First-principles data

[r2SCAN meta-GGA] In2AlP3 [C222], neutral native aluminum interstitial, periodic cell with 24 atoms: displacement d_max of the most displaced host atom = 0.111 Å
[v2-sregTM] FePt5 [P-62m], (10-10) surface, 16.5 Å film: calculated electronic band gap = 0.00 eV
[HSE06 hybrid DFT] Ag3AsO4 [P-1], neutral Ag interstitial, 32-atom cell, from the pure elements (remark: doubtful: it includes the strain energy of another functional's geometry): formation energy E_f = 1.72 eV
[HSE06 hybrid DFT] K4H3F [I4/mmm]: calculated largest spacing between adjacent energy levels near the Fermi level = 4.834 eV, calculated ε(lowest unoccupied) − ε(highest occupied) = 4.834 eV